According to r²SCAN+rVV10, initially bare tetragonal SrTiO3(001), TiO2-ended, after replacing 7.4 O per nm² by S (1.21 nm² cell) (remark: a rebuilt layer, which a real surface needn't reach; from a provisional projection) has an average ICOHP of the intact Sr–O back bonds before surface modification (lifted surface Sr bonded to 4 added S) of -0.69 eV and a mean post-modification ICOHP of the unbroken back bonds to oxygen for a lifted surface strontium atom bonded to 4 of the added sulfur atoms of -0.86 eV.